{"compound": "α-NiS", "space_group": "P63/mmc", "system": "temperature: 300", "method": "r2SCAN meta-GGA", "4-phonon to total scattering rate ratio for heat-carrying modes (phonon BTE, r2SCAN, 300 K) [%]": 7.0, "phonon mean free path at 50% cumulative lattice thermal conductivity at 300 K (BTE, r2SCAN) [nm]": 12.0}
{"compound": "rhombohedral Mn3Fe5O12", "space_group": "R-3", "system": "gap: own, wavelength: 589, thickness: 500", "method": "r2SCAN+U with independent particles and r2SCAN+U's gap", "abs. coeff. (589 nm) [per μm]": 3.40, "photovoltaic efficiency limit for an absorber thickness of 500 nm [%]": 26.9, "high-frequency dielectric constant ε∞ in the independent-particle approximation": 6.23}
{"compound": "hexagonal ScNb3O6", "space_group": "P6322", "system": "gap: own, wavelength: 1550, thickness: 500", "method": "r2SCAN meta-GGA", "calculated absorption onset relative to the band gap [eV]": 0.01, "calculated Kane energy EP of the lowest direct interband transition [eV]": 2.72, "n(1550 nm)": 2.97, "Δn at 1550 nm": 0.899}
{"compound": "cubic SiP2", "method": "r2SCAN meta-GGA", "crystal density [g/cc]": 3.19, "decomposition energy (negative if stable) [meV atom⁻¹]": 14, "cohesive energy (E_coh) [eV per atom]": 3.96, "N(EF) [per eV per atom]": 0.12}
{"compound": "hexagonal Rh3AlBi2 (20-21)", "space_group": "P-62m", "method": "r2SCAN meta-GGA", "workfunction [eV]": 4.3}
{"compound": "rhombohedral KHoS2", "space_group": "R-3m", "system": "carriers: electrons", "method": "a model fitted to full electron-phonon transport (PBEsol, on bands fitted to HSE06's)", "optimal orientation-averaged n-type S²σ from a model fitted to full e-ph matrix elements [μW/(cm K²)]": 9.5}
{"compound": "cubic CaYPd6B", "space_group": "F-43m", "method": "r2SCAN meta-GGA", "elastic shear modulus [GPa]": 41.1, "elastic modulus (E) [GPa]": 112}
{"compound": "rhombohedral Po2Te3", "space_group": "R-3m", "method": "r2SCAN+rVV10", "elastic shear modulus [GPa]": 6, "elastic modulus (E) [GPa]": 18}